{"compound": "V_O+2H complex in a-GaZnO (Ga:Zn = 1:2)", "system": "average over sites", "method": "HISS", "remark": "a learned potential made the glass; not checked against measurements", "reaction energy per H atom for vacancy filling by H₂ gas (negative if favourable), vacancy charge 0 empty and 0 filled, EF at the conduction band minimum [eV]": -0.08, "reaction energy per H atom for vacancy filling by H₂ gas (negative if favourable), vacancy charge +2 empty and 0 filled, EF at the conduction band minimum [eV]": -0.86}
{"compound": "amorphous In-Ga-Zn-O (In:Ga:Zn = 1:1:4)", "system": "O atom (neighbours Ga at 1.82 Å (which has 4 O), Zn at 1.89 Å (4 O), Zn at 1.94 Å (4 O)), non-defective cell, melt-quench realization 4", "method": "LAK ΔSCF on r2SCAN geometries", "remark": "not checked against measurements; a learned potential made the glass", "ΔBE(O 1s) relative to the O mean in the defect-free film [eV]": -0.12}
{"compound": "zinc-doped wurtzite BeO (41.7% of cation sites)", "system": "fully relaxed Be₂₈Zn₂₀O₄₈ supercell, one special quasi-random structure", "method": "DFT (r2SCAN)", "remark": "not checked against measurements", "ε11^S (static, ⊥ c)": 8.93, "static k value along c at fixed strain": 9.17, "basal-plane high-frequency permittivity ε∞,11, 3 ∥ c": 3.42, "ion-clamped dielectric constant parallel to c": 3.50}
{"compound": "clean (100)-oriented TiN surface", "system": "reaction [C6H13S]* + Ru(tmm)(CO)3 → [C6H13S]Ru(tmm)(CO)2* + CO (Ru(tmm)(CO)3 = tricarbonyl(trimethylenemethane)ruthenium) at a full inhibitor layer of hexanethiol (bound by HexSH → C6H13S* + ½ H2; 5.6 per nm²), less one molecule per cell,, 1.78 nm² supercell", "method": "r2SCAN+rVV10", "remark": "not checked against measurements; other bonds change too", "adsorbed-product state energy with respect to the isolated reactants [eV]": 1.68, "overall reaction energy, separated reactants to separated products [eV]": 1.52}
{"compound": "amorphous In2O3", "system": "O atom (bonded to 4 In; 3.52 Å from the defect) at interstitial H (charge +1; as a hydroxyl; nearest metals In at 2.7 Å, In at 2.7 Å, In at 2.8 Å, In at 3.1 Å and In at 3.3 Å)", "method": "HSE06 on r2SCAN geometries", "remark": "such values missed their lab check; a learned potential made the glass; includes a lasting rearrangement of the glass", "¹⁷O quadrupolar coupling constant C_Q [MHz]": -2.55}
{"compound": "second transition state in the aqueous cleavage of the Si-H bond of Si(GeH3)(SiH3)2-H (a cluster model of SiGe) by water", "system": "3 further explicit waters, in pure water, associative path; at this point: Si-H breaks and 2 H transfers", "method": "ωB97M-V/SMD//B3LYP-D4", "Si–H(leaving group) Wiberg bond index": 0.40, "q_IAO(central Si) [e]": 0.51, "IAO charge q(H) of the leaving atom [e]": -0.31}
{"compound": "rock-salt BiSc", "system": "structure optimized with r2SCAN", "method": "DFT (r2SCAN)", "remark": "without dispersion, so weakly bound layers or chains may lie too far apart", "ballistic conductance per unit area across the (001) plane [×10¹⁵ S/m²]": 0.136, "ballistic conductance per unit area across the (110) plane [×10¹⁵ S/m²]": 0.139, "ballistic conductance per unit area across the (111) plane [×10¹⁵ S/m²]": 0.142}
{"compound": "alpha-Si₃N₄", "system": "substitutional titanium on the silicon site, 6c Wyckoff site, 4 N neighbors, mean distance 1.74 Å", "method": "DFT (r2SCAN)", "remark": "the spin is unsure", "N_unpaired (q = 0)": 0.0, "N_unpaired (q = -1)": 1, "N_unpaired (q = -2)": 2, "μ_Ti in the PAW sphere at defect charge state q = -1 [μB]": 0.83, "μ_Ti in the PAW sphere at defect charge state q = -2 [μB]": 1.40}
{"compound": "the gas-phase ion-pair formation e⁻ + BH2(NEtMe) → BH2⁻ + NEtMe⁺ (rearranged) + e⁻", "method": "ωB97M-V//ωB97X-D3(BJ)", "remark": "not checked against measurements; a ground state's spin is unsure", "thermodynamic threshold energy at 0 K [eV]": 10.57}
{"compound": "the gas-phase dissociative electron attachment e⁻ + H2SO4 → HOSO3 + H⁻", "system": "parent molecule: sulfuric acid", "method": "ωB97M-V//ωB97X-D3(BJ)", "remark": "not checked against measurements", "thermodynamic threshold energy at 0 K [eV]": 3.90}
{"compound": "α-quartz SiO₂", "system": "fluorine-fluorine pair (F(O)–Fᵢ), lowest-energy configuration for each charge state", "method": "DFT (r2SCAN)", "remark": "the pair may not be bound; not checked against measurements", "defect relaxation volume in charge state -2 at EF = E_VBM [Å^3]": 21.2, "relaxation volume in charge state -2 with the Fermi level at the conduction band minimum [Å^3]": -8.6, "∂E^f/∂ε_biax, (001) plane, tensile ε > 0, q = -2, EF = VBM [meV/%]": -101, "strain derivative of the defect formation energy for uniaxial stress along [100] (tensile strain positive), charge state -2, EF at the VBM, minimum over defect orientations [meV/%]": -45, "strain coefficient of the formation energy (tension positive) for uniaxial loading along [100] with free lateral relaxation, most positive over orientations, charge -2, Fermi level at EV [meV/%]": -37}
{"compound": "bare amorphous HfO2", "system": "etch step CF4(g) → CF3 (on 1 O) + F (on 1 Hf) (CF4 breaking its C-F bond), 1.19 nm² cell", "method": "r2SCAN+rVV10", "remark": "one patch of a glass that a learned potential made", "F-C separation at the saddle point (bond broken in the reaction) [angstrom]": 2.04, "lower bound for the TS imaginary mode (magnitude) [cm-1]": 270}
{"compound": "an extra N atom in amorphous Ti37Al27C36", "system": "in one cell, at the highest saddle of the easiest endless path, with nearby atoms Al 1.84, Ti 2.01, Al 2.08, Ti 2.47 Å away, without zero-point energy", "method": "PBEsol on rescaled r2SCAN geometries", "remark": "not checked against measurements; for H in metallic glasses such barriers are mostly above the measured ones; a learned potential made the glass", "permeability activation energy EΦ per atom referenced to N₂(g) [eV]": -0.50}
{"compound": "pristine rutile SnO₂(110)", "system": "surface Sn atom (bonded to 5 O, and to Cl of the adsorbate; 1.5 Å below the adsorbate-free surface's top heavy atom; one of 2 alike) beside the adsorbed product of the step HfCl4 → HfCl3* + Cl*, surface coverage 0.78 nm⁻²", "method": "r2SCAN ΔSCF on r2SCAN+rVV10 geometries", "remark": "its lab check passed, but had no case like this; its calibration, in a metal, may not carry over; the product may have lower forms", "Sn 3d5/2 BE (vs. E_vac of the adsorbate-free surface, one-point calibration to experiment) [eV]": 493.51}
{"compound": "fluorine substituting for oxygen in amorphous InGaZnO₄ with a low density of 5.24 g/cm³", "system": "O site originally coordinated by two Zn (1.99, 2.00 Å) and two In (2.05, 2.16 Å), Fermi level at the CBM, relative to ½F₂ and ½O₂", "method": "HISS", "remark": "a learned potential made the glass; not checked against measurements; one site in one model; the ion has left its site, so it's more like an interstitial near a neutral vacancy", "charged-state formation energy (q = -1) [eV]": -0.38}
{"compound": "Si(111) with one H on each top Si atom", "system": "etch step I(g) → I (on the site's own Ge), with the surface's Ge-I parted (the first reaction of I• near the Ge-Si back bond of (*Si)GeI3), 1.15 nm² surface cell", "method": "r2SCAN+rVV10", "remark": "without the halogen atom's spin-orbit coupling", "ΔZPE of the transition state relative to the separated reactants [eV]": -0.01, "zero-point vibrational energy correction to the adsorption energy before reaction [eV]": 0.01, "ZPVE correction to ΔE_rxn (product relative to separated reactants) [eV]": 0.01}
{"compound": "intermediate in the aqueous cleavage of the Si-N bond of SiF-NH at a corner of the cage Si4(NH)6, whose other corners bear H (a cluster model of silicon nitride) by HF with H3O⁺", "system": "3 further explicit waters, etchant at 1 mol/L, its parts already together, associative path; at this point: adduct", "method": "ωB97M-V/SMD//B3LYP-D4", "Si–N(leaving group) Wiberg bond index": 0.32, "q_IAO(central Si) [e]": 1.89, "IAO charge q(N) of the leaving atom [e]": -0.96}
{"compound": "product complex of the gas-phase ligand exchange Pt(acac)2 + AlCl3 → Pt(acac)Cl + Al(acac)Cl2", "system": "singlet; acac: acetylacetonate", "method": "ωB97X-D3(BJ)", "Pt-O bond length (bond that breaks during the reaction) [angstrom]": 4.66, "Pt-O MBO (bond broken on reaction)": 0.00, "Al-Cl bond length (bond that breaks during the reaction) [angstrom]": 2.33, "Al-Cl MBO (bond broken on reaction)": 0.66, "distance between the Pt and Cl atoms that become bonded in the reaction [angstrom]": 2.30, "Pt-Cl Mayer bond order (bond formed by the reaction)": 0.63}
{"compound": "InP", "space_group": "F-43m", "system": "under a constant hydrostatic pressure of 4 GPa, in tension along [111], other stresses relaxed, stress and strain counted from the hydrostatic state", "method": "DFT (r2SCAN)", "transverse strain perpendicular to the loading direction and to [11̄0] at 15% tensile strain [%]": -2.9}
{"compound": "CCl₄ on the hydroxylated (0001) face of alpha-phase Al₂O₃ bearing 15.3 bridging OH nm⁻²", "system": "coverage 0.73 × 10¹⁴ cm⁻², molecular state", "method": "r2SCAN+rVV10", "min. d(H···Cl), H-bond with surface O-H as the donor [angstrom]": 2.56, "largest change in C-Cl bond length on adsorption [angstrom]": 0.010}
{"compound": "AlN(101̄0) (clean surface)", "system": "C atom (in C3H9Si; bonded to 3 H and Si; one of 2 alike) of reacted SiMe4 (split into C3H9Si (on Al and N) and CH3 (on Al)), surface coverage 1.08 nm⁻²", "method": "r2SCAN+rVV10", "remark": "other products may be lower", "bond distance R(C–H) [angstrom]": 1.09, "bond distance R(C–Si) [angstrom]": 1.87, "height h above the top non-H atom of the adsorbate-free slab [angstrom]": 2.8}
{"compound": "IrSi", "space_group": "Pnma", "system": "free-standing 0.42 nm diameter [001] nanowire, 6 atoms per repeat, as Ir3Si3", "method": "DFT (r2SCAN)", "remark": "partly reconstructed from the ideal cut; magnetic here, unlike the bulk, perhaps spuriously", "computed Eg [eV]": 0.33}
{"compound": "conversion of adsorbed N₂H₄ and adsorbed fluorine into adsorbed NH₂NH and adsorbed HF on Ir(111)", "method": "RPBE//rev-vdW-DF2", "remark": "not checked against measurements", "reaction energy with each species adsorbed separately [eV]": -0.39}
{"compound": "an isolated pair of neutral As and W atoms", "system": "lowest electronic state found, relative to the separate atoms", "method": "scalar-relativistic ωB97M-V", "remark": "not checked against measurements", "interaction energy at a separation of 0.35 Å [eV]": 8406.0, "interaction energy at a separation of 0.4 Å [eV]": 5710.5, "interaction energy at a separation of 0.45 Å [eV]": 4016.5, "interaction energy at a separation of 0.5 Å [eV]": 2888.5, "interaction energy at a separation of 0.6 Å [eV]": 1517.3, "interaction energy at a separation of 0.7 Å [eV]": 834.1}
{"compound": "Cu", "space_group": "Fm-3m", "system": "solute Mn on the (100) surface, unreconstructed, with the step along [011], on the vicinal (9 -1 1) surface with terraces 11.4 Å wide, one Mn per 7.6 Å of step, with Mn in place of a step-edge Cu atom", "method": "DFT-PBEsol", "Mn site moment, m(Mn) [μB]": 4.0}
{"compound": "gas-phase dissociation WO(OMe) → W(OMe) + O", "method": "B2GP-PLYP-D3(BJ)//ωB97X-D3(BJ)", "remark": "not checked against measurements; a ground state's spin is unsure", "bond strength (BDE, 0 K) [eV]": 7.84}
{"compound": "fragmentation pathway [HfOF₂]⁺ → HfOF + [F]⁺ (gas phase)", "method": "ωB97M-V//ωB97X-D3(BJ)", "remark": "not checked against measurements", "dissociation energy at 0 K [eV]": 13.63}
{"compound": "[Al(OH)₃-OSi(OH)₃]⁻ + HF₂⁻ reaction (Al–O bond cleavage, aqueous, cluster model of Al silicate)", "system": "1 M etchant, 3 more waters treated explicitly, bond from the metal to the incoming group forms first", "method": "ωB97M-V/SMD//B3LYP-D4", "remark": "this method missed its lab check; continuum solvation is poor at so high a charge; includes the metal's uptake of water; the metal may hold too few waters; forms with a further bridge, which can be much lower, were left out", "electronic energy of the post-reaction complex with respect to the separated reactants [kJ mol⁻¹]": -86.4}
{"compound": "Mg/Ti co-substituted wurtzite Al₀.₆₇Sc₀.₃₃N with cation-site fractions of 2.08% Mg and 2.08% Ti", "system": "fully relaxed Al₃₀Sc₁₆TiMgN₄₈ supercell, one special quasi-random structure", "method": "r2SCAN+rVV10", "effective coordination number (ECN) of Ti": 4.0, "average bond length of Ti [angstrom]": 1.948, "effective coordination number (ECN) of N": 3.8, "average bond length of N [angstrom]": 1.949}
{"compound": "amorphous In-Ga-Zn-O (In:Ga:Zn = 2:2:1)", "system": "O atom (of a hydroxyl; neighbours Zn at 1.99 Å (which has 4 O), In at 2.26 Å (6 O), In at 2.47 Å (4 O); H at 0.969 Å; 0.97 Å from the defect) at interstitial H (charge -1; as a hydroxyl; nearest metals Zn at 2.2 Å, In at 2.5 Å, In at 2.6 Å, Ga at 2.7 Å and Zn at 2.7 Å)", "method": "DFT (r2SCAN)", "remark": "not checked against measurements; a learned potential made the glass; metals trap two of the electrons, and in HSE06 such forms are almost never as stable as charge +1; includes a lasting rearrangement of the glass; without the cell's charged background, about 0.2 eV higher per unit of positive charge; with the core hole its sign may differ", "initial-state O 1s binding energy relative to the average for oxygen in the defect-free film [eV]": 1.25, "defect-induced initial-state shift in the O 1s binding energy of the same atom [eV]": 1.69}
{"compound": "gas-phase electron-impact dissociative ionization e + VS₂ → VS⁺ + S + 2e", "method": "B2GP-PLYP-D3(BJ)//ωB97X-D3(BJ)", "remark": "not checked against measurements; spin-contaminated", "thermodynamic threshold energy at 0 K [eV]": 11.76}
{"compound": "splitting of the silicon model compound Si(OH)₃-SiH₃ at the Si-Si bond by the HF₂⁻ anion in water", "system": "explicit solvation by 2 further H2O, 1 mol dm⁻³ etchant, by an associative mechanism", "method": "ωB97M-V/SMD//B3LYP-D4", "remark": "this method missed its lab check", "G_rel of the reactant complex (RC) at 25 °C, with the infinitely separated reactants set to zero [kJ mol⁻¹]": 5.7, "Gibbs free energy of the first transition state (Si-F bond formation) relative to the separated reactants at 25 °C [kJ mol⁻¹]": 46.3, "free energy of the adduct intermediate relative to the isolated reactants at 25 °C [kJ mol⁻¹]": 25.4, "ΔG(separated reactants → TS2) at 25 °C (H transfer with Si–Si bond breaking) [kJ mol⁻¹]": 49.3, "ΔGPC relative to isolated reactants (T = 25 °C) [kJ mol⁻¹]": -113.5}